Simulation summary

Hf-substituted Zn2SnO4 (P4122) (3.12% Zn-site substitution, [Hf] = 7.7×10²⁰ cm⁻³) (periodic array of neutral dopants, site beside 6 O, at the undoped r2SCAN lattice, no spin-orbit coupling) was studied in TASK on r2SCAN geometries (remark: not checked against measurements), where its calculated Eg (undoped host) equals 2.894 eV.
Within r2SCAN+rVV10, the band of the Mo-O stretch of O bonded to Mo and Ti (mixed with the Ti-O stretch of O bonded to Mo and Ti; the lower in wavenumber of 2 such; one mode per cell) at the reacting site after the step MoO2Cl2 → MoO2Cl* + Cl* on bare TiN(100) (1.2 nm² cell) (remark: the product may have lower forms) is found to have an average bond length for the stretching mode of 1.870 angstrom, a Cartesian interatomic force constant along the bond of 18.6 eV/Å² and a share of the assigned vibration in the band of 76 %.
Rh at the Mo(001)/TiN(001) coincidence interface (one solute atom per 0.79 nm², matched at 8:9 surface cells, rotated by 45°, TiN strained by -0.7% and -0.7%) was studied in RPBE (remark: the same calculation in r2SCAN missed its lab check; an idealized interface, with no sites tried inside the TiN), where its Rice-Wang change in work of separation per solute atom, solute on the TiN fracture surface (negative if embrittling) equals 3.61 eV.
Within r2SCAN, vacancy-mediated rhenium diffusion in Pd2Si (dipalladium silicide) [P-62m, #189] (on Pd's site, paired with a vacancy of Pd) (remark: not checked against measurements; activation energies built on it missed their lab check) is found to have an Em along [001] of 1.41 eV, an upper bound on the 3D migration barrier of 1.67 eV and a peak energy of the highest impurity–vacancy exchange step, measured from the most strongly bound impurity–vacancy pair of 1.41 eV.
A native gallium interstitial in zinc-blende gallium monophosphide (net spin 1 μB at charge 0 and 0 μB at charge -1) was studied in r2SCAN (remark: one charge is never the lowest (negative U); such values missed their lab check), where its structural relaxation energy of the q = 0 state from the atomic positions of the q = -1 state equals 0.19 eV, its electron–phonon coupling strength (Huang–Rhys factor) in charge state 0, from the geometry of charge state -1 equals 14, its effective vibrational energy ħΩ of the charge 0 state along the 0/-1 configuration coordinate equals 12 meV, its structural relaxation energy of the q = -1 state from the atomic positions of the q = 0 state equals 0.29 eV, its electron–phonon coupling strength (Huang–Rhys factor) in charge state -1, from the geometry of charge state 0 equals 18 and its effective vibrational energy ħΩ of the charge -1 state along the 0/-1 configuration coordinate equals 16 meV.
thermal ALD of Mo on Mo(111) from MoH2Cp2, then H2O (doses: 10 Pa for 2 s then 100 Pa for 10 s, with 5 s purges) was studied in a mean-field microkinetic model on rev-vdW-DF2 (worse than guessing on published processes) (remark: this model missed its lab check; the precursor already loosens a ligand as it lands; the model has no sink for the precursor's carbon, so any that stays limits growth; saturation is unsure, as dense layers rebuild the surface; rests on which adsorbates are assumed to crowd each other; the precursor may go on decomposing, so the real window may end far lower; the film may be impure), where its onset temperature of the ALD window in a scan from 50 to 400 °C equals 300 °C.
Within HISS, an O vacancy with 2 Al substituting for 2 adjacent Hf near the monoclinic HfO2(001)/amorphous SiO2 interface (0.2 Å into the monoclinic HfO2 from interface 1) (remark: one site in one model; includes a wider rearrangement of the stack; the same calculation in HSE06 missed its lab check) is found to have an E(-1/-2) − Ev, m-HfO2 of 5.16 eV.
The band of the N-C stretch of CH3 bonded to N (mixed with the N-C stretch of CH2 bonded to C and N; rock of CH3 bonded to C; the highest in wavenumber of 3 such; one mode per cell) at the reacting site after the step Hf(NEtMe)4 → Hf(NEtMe)3* + NEtMe* on bare Ge(100), with buckled dimers (p(2×2)) (1.3 nm² cell) was studied in rev-vdW-DF2 (remark: not checked against measurements; the product may have lower forms), where its IR intensity per cell with the field normal to the surface equals 0.2 km/mol.
the reaction NH* → H* + N* on Al/Co-terminated CoAl(110) precovered with 14.3 Al per nm² (0.91 nm² cell) was studied in rev-vdW-DF2 (remark: this method missed its lab check on clean surfaces' barriers), where its transition-state energy relative to the adsorbed reactant equals 1.71 eV and its change in transition-state energy from the clean surface, with both energies relative to the gas equals -0.48 eV.
Within r2SCAN, an O atom (bonded to 1 In and 3 Zn; 3.15 Å from the defect) at interstitial H (charge -1; as a hydroxyl; nearest metals Zn at 2.3 Å, Zn at 2.5 Å, Zn at 2.5 Å, Zn at 2.5 Å and In at 2.8 Å) in amorphous In-Zn oxide (In:Zn = 1:5) (remark: such values missed their lab check; a learned potential made the glass; it may ionize in a larger cell; metals trap two of the electrons, and in HSE06 such forms are almost never as stable as charge +1; includes a lasting rearrangement of the glass) is found to have a ¹⁷O quadrupolar coupling constant C_Q of 1.25 MHz and a quadrupolar asymmetry of 0.79.
Within harmonic transition-state theory on RPBE//rev-vdW-DF2, the reaction HCOOH* → COOH* + H* on Ru(0001) precovered with 2.9 CH2CHCH2 per nm² (1.02 nm² cell) is found to have a 200 °C forward rate constant, log10(k/s⁻¹) of 4.2, a 300 °C forward rate constant, log10(k/s⁻¹) of 5.6, a 400 °C forward rate constant, log10(k/s⁻¹) of 6.6 and a log10 of the reverse rate constant in s⁻¹ at 300 °C, per site at unit coverages of 3.3.
Within r2SCAN, the complex formed by a substitutional zirconium impurity at the scandium site and a substitutional zirconium impurity at the scandium site in cubic scandium sesquioxide (in its lowest form at each charge) (remark: not checked against measurements) is found to have a relaxation volume ΔV_rel of the -1 charge state, Fermi energy at the valence band edge of 8.7 Å3 and a relaxation volume for q = -1, EF at the CBM of 7.3 Å3.
Within r2SCAN+rVV10, the reaction O-GeCl3* + Sb(SiMe3)3 → O-GeCl2(Sb(SiMe3)2)* + SiMe3Cl (ligand swap with a co-reactant; following O-H* + GeCl4 → O-GeCl3* + HCl; the grafted Ge is bonded to one O of the surface) on hydroxylated (101) surface of α-cristobalite SiO2, 4.9 OH nm⁻², all single silanols (1.63 nm² cell) (remark: not checked against measurements) is found to have an E_rxn (separated products vs. separated reactants) of -1.36 eV, an energy change from the separated reactants to the separated products, at the energetically preferred site found of -1.61 eV, a pre-desorption reaction energy, from separated reactants to adsorbed products of -1.99 eV and an energy needed to release the adsorbed product into the gas phase of 0.63 eV.
The complex formed by a substitutional tungsten impurity at the hafnium site and hydrogen at an interstitial site in monoclinic hafnium(IV) oxide (charge +1, spin 1, about C1 symmetry, nucleus: Hf with 7 O at 2.03 to 2.27 Å, 3.45 Å from the atom with the most spin) was studied in HSE06 (remark: hardly checked against measurements for such a metal; the isotropic part lacks core polarization), where its principal component of A(¹⁷⁷Hf) with the smallest absolute value equals 5.15 MHz, its hafnium-177 hyperfine interaction tensor eigenvalue with the middle absolute value equals 5.57 MHz and its ¹⁷⁷Hf principal hyperfine coupling constant (largest in magnitude) equals 6.13 MHz.
a 3-atom Al cluster on β-Si3N4(10-10) with 4.5 NH2 and 4.5 NH per nm² (unreacted with the surface) was studied in rev-vdW-DF2 (remark: the same calculation in r2SCAN+rVV10 missed its lab check; an atom lies within the surface; the flat form isn't level), where its relative energy of the upright or heaped isomer with respect to the flat-lying isomer equals 0.14 eV.
Within LAK on r2SCAN geometries, an O atom (bonded to 3 Ga; to 2 Ga without the defect; 3.76 Å from the defect) at an O vacancy (charge +2; the missing O was bonded to 3 Ga; nearest metals Ga at 1.9 Å, Ga at 2.4 Å, Ga at 2.7 Å, Ga at 3.0 Å and Ga at 3.2 Å) in amorphous-phase Ga2O3 (remark: such values missed their lab check; a learned potential made the glass) is found to have a ¹⁷O quadrupolar coupling constant C_Q of 5.70 MHz.
Within rev-vdW-DF2, an ordered monolayer of the phosphonic acid C2H7O3P (R-PO(OH)2 → RPO3H* + H*, R = ethyl, H* on a surface anion) on clean rutile TiO2(110) slab (2.61 molecules per nm², 1 per cell) (remark: not checked against measurements; sensitive to the slab's thickness) is found to have a grafting energy per molecule from the vapour onto the ungrafted surface (favourable when negative) of -2.66 eV and an area-normalized reaction energy with respect to the uncoated substrate and the vapor (negative values favorable) of -7.0 eV/nm².
one H sitting in an O vacancy of amorphous In-Ta oxide having In:Ta = 5:1 (mean over sites) was studied in HSE06 (relaxed in HSE06) + transition-state theory with r2SCAN prefactors (remark: a learned potential made the glass; not checked against measurements; in r2SCAN it would probably ionise first at some sites), where its log₁₀ Γ (Γ in s⁻¹), minimum-barrier H hop between metal sites, charge +1, T = 100 °C equals -2.7, its log₁₀ Γ (Γ in s⁻¹), minimum-barrier H hop between metal sites, charge +1, T = 250 °C equals 1.8 and its log₁₀ Γ (Γ in s⁻¹), minimum-barrier H hop between metal sites, charge +1, T = 400 °C equals 4.4.
Within r2SCAN, the complex formed by a substitutional zirconium impurity at the aluminum site and a native nitrogen interstitial in wurtzite aluminium nitride [P63mc, #186] (in its lowest form at each charge) (remark: not checked against measurements) is found to have a relaxation volume ΔV_rel of the -2 charge state, Fermi energy at the valence band edge of 17.9 Å3, a relaxation volume for q = -2, EF at the CBM of 4.4 Å3, a strain derivative of the defect formation energy, dE_f/dε, for biaxial tension in the (001) plane, q = -2, EF at the VBM of -677 meV/%, a strain derivative of the defect formation energy for uniaxial stress along [100] (tensile strain positive), charge state -2, EF at the VBM, minimum over defect orientations of -268 meV/% and a maximum strain derivative of the defect formation energy over orientations, uniaxial tension along [100], charge state -2, Fermi level at the VBM of -189 meV/%.
Within PBE0-D3(BJ) on r2SCAN+rVV10 geometries, the reaction Al-O + HF → Al-F + H-O of one molecule with one Al-O bond in vitreous MgAl2O4 (at one 1.84 Å bond picked for a low transition state, with the attacked Al bonded to 5 O, and the leaving O to 2 Al and 1 Mg at angles of 94° and 141° to the bond) (remark: a learned potential made the glass; the attacked bond doesn't fully break) is found to have a calculated HOMO–LUMO gap of the transition-state cell at Γ of 6.01 eV and a calculated HOMO–LUMO gap of the product cell at Γ of 5.88 eV.
Vacancy-mediated cadmium diffusion in Re (rhenium) [P63/mmc, #194] (on Re's site, paired with a vacancy of Re) was studied in r2SCAN (remark: this method missed its lab check on differences between solutes), where its activation energy of diffusion with equilibrium vacancies equals 4.74 eV and its activation energy of diffusion at a fixed vacancy concentration equals 1.48 eV.
Within rev-vdW-DF2, SiH3* on Si-terminated NiSi2(111) precovered by PF3* at 1.7 nm⁻² (1.15 nm² cell) (remark: an adsorbed state may be short-lived) is found to have a net atoms-in-molecules (AIM) charge of the adsorbate of 0.06 e, a Δφ on adsorption of 0.07 eV and a maximum harmonic vibrational wavenumber of the adsorbate of 2130 1/cm.
A Ga atom (bonded to 4 O; 3.56 Å from the defect) at an O vacancy (charge +2; the missing O was bonded to 3 In and 1 Ga; nearest metals In at 2.3 Å, In at 2.3 Å, Ga at 2.5 Å, In at 2.9 Å and Ga at 3.6 Å) in amorphous indium gallium oxide with an atomic In:Ga ratio of 1:2 was studied in LAK on r2SCAN geometries (remark: such values missed their lab check; a learned potential made the glass; includes a lasting rearrangement of the glass), where its ⁷¹Ga quadrupole coupling C_Q (eQV_zz/h) equals -21.3 MHz.
the reaction Al(CH3)2* + NiCl2* → Al(CH3)2Cl* + NiCl* on Al-terminated Ni2Al3(10-11) was studied in optB88-vdW//rev-vdW-DF2 (remark: this method puts whole depositions too far uphill), where its ΔEr (each adsorbed species calculated separately) equals -0.24 eV.
Within r2SCAN+rVV10, the reaction Si-O + CH3OH → Si-OCH3 + H-O of one molecule with one Si-O bond in porous carbon-doped oxide (SiCOH) with a methyl-to-silicon ratio of 2:3 (Si27C18O45H54 supercell) (at one 1.63 Å bond picked for a low product, with the attacked Si bonded to 3 O and 1 C, and the leaving O to 2 Si at an angle of 138° to the bond, with the molecule beside it, before it reacts) (remark: the glass is a bond-switching model) is found to have a Bader atomic charge Q of the attacked silicon centre of 3.16 e, a net Bader charge on the departing O of -1.64 e, a Bader charge of the molecule-derived O of -1.15 e and a partial charge (Bader) on the transferred H of 0.60 e.
The complex formed by a substitutional aluminum impurity at the silicon site and hydrogen at an interstitial site in zircon-type ZrSiO4 (charge -1, spin 1/2, about C1 symmetry, nucleus: O with 1 Si at 1.61 Å and 2 Zr at 2.21 to 2.22 Å, 2.22 Å from the atom with the most spin) was studied in DD-PBE0 on HSE06 geometries (remark: this charge is never the stable one), where its isotropic ¹⁷O HFCC equals 5.91 MHz, its electron–nuclear dipolar coupling constant T for ¹⁷O (A∥ = A_iso + 2T) equals -1.55 MHz and its site spin magnetisation (Voronoi-cell integration) equals 0.034 electrons.
Within HSE06, the complex formed by substitutional sulfur and hydrogen at an interstitial site in diamond (carbon) (net spin 0 μB at charge +1 and 1 μB at charge 0) is found to have a generalized coordinate change ΔQ, charge states +1/0 of 0.99 amu^½ Å and a maximum atomic displacement between charge states +1 and 0 of 0.12 angstrom.
The removal of one surface atom as Co(g) on H-covered Co(0001) at a coverage of 14.3 H atoms/nm², starting from the clean surface (0.63 nm² cell) was studied in RPBE//r2SCAN+rVV10 (remark: not checked against measurements; an upper bound), where its lowest-energy removal cost among the sites examined, any ligands taken off the surface equals 5.55 eV.
Al on Mg's site next to Ti on Mg's site in MgO [Fm-3m] (charge +1, spin 1, about C2v symmetry, nucleus: O with 6 Mg at 2.10 Å, 4.71 Å from the atom with the most spin, mean of 2 alike) was studied in r2SCAN on HSE06 geometries (remark: in a test radical the isotropic part was over 25% off the all-electron value), where its isotropic ¹⁷O HFCC equals -0.71 MHz and its electron–nuclear dipolar coupling constant T for ¹⁷O (A∥ = A_iso + 2T) equals -0.13 MHz.
Within r2SCAN with half a core hole, an O atom (of a hydroxyl; neighbours In at 2.26 Å (which has 6 O), In at 2.28 Å (7 O), In at 2.39 Å (6 O), In at 2.54 Å (6 O); H at 0.981 Å; 0.98 Å from the defect) at interstitial H (charge +1; as a hydroxyl; nearest metals In at 2.6 Å, In at 2.7 Å, In at 2.7 Å, Ga at 2.8 Å and In at 3.0 Å) in amorphous phase of In-Ga-Zn-O with 3:2:1 cation stoichiometry (1 eV broadening, energy scale calibrated to ZnO's measured peak) (remark: such values missed their lab check; a learned potential made the glass) is found to have an oxygen K-edge XAS onset (0.25 Mb cross-section threshold) of 533.43 eV, a normalized first moment of the O K-edge XAS spectrum over 528–548 eV of 539.79 eV, an O K-edge NEXAFS peak position (1st of 3) of 535.1 eV, an E_peak (O K-edge XAS, 2nd of 3 peaks) of 537.0 eV and a position of the 3rd of 3 oxygen K-edge X-ray absorption peaks of 540.5 eV.
Within BEEF-vdW on rev-vdW-DF2 geometries, an ordered monolayer of the amine C6H7N (R-NH2 → RNH2*, R = phenyl) on unmodified nickel (111) (3.21 molecules per nm², 1 per cell) (remark: this kind of calculation missed its lab check; such changes were mostly too negative) is found to have a coating-induced work function change of -1.90 eV.
Within HISS + transition-state theory with r2SCAN prefactors, O vacancy in amorphous Ga–Zn–O with a cation ratio Ga:Zn of 1:1 (162-atom sample no. 4) (remark: a learned potential made the glass; not checked against measurements; corrected for the glass's own relaxation) is found to have a log₁₀ D_eff (cm² s⁻¹) at 100 °C, accounting for trapping in charge state 0, with the Fermi level at the conduction-band minimum of -39.8, a log₁₀ D_eff (cm² s⁻¹) at 200 °C, accounting for trapping in charge state 0, with the Fermi level at the conduction-band minimum of -31.2, a log₁₀ D_eff (cm² s⁻¹) at 300 °C, accounting for trapping in charge state 0, with the Fermi level at the conduction-band minimum of -25.6 and a log₁₀ D_eff (cm² s⁻¹) at 400 °C, accounting for trapping in charge state 0, with the Fermi level at the conduction-band minimum of -21.6.